Mg2PN3 [Cmc21], magnesium-site manganese (MnMg), 1 in every 16 substituted / PBEsol / total spin magnetic moment of the cell: 5 μB / largest on-site spin moment: 3.933 μB
Pd2Zn5, thin (100)-oriented layer, ~13 Å thick / PBEsol / near-Fermi-level density of states (DOS, window half-width ≈ 0.2 eV): 0.369 states/eV per atom
NiAg2Al5 (11-20) [R3m], d_slab = 4.3 Å / LDA (remark: doubtful: it includes the strain energy of another functional's geometry) / surface energy σ: 1.4 J/m²
orthorhombic barium metatitanate / HSE06 / theoretical largest energy gap near the Fermi level: 3.882 eV / theoretical highest occupied to lowest unoccupied eigenvalue gap: 3.882 eV; vs measured: BaTiO3 (tetragonal, P4mm): band gap 3.2 eV (approximate)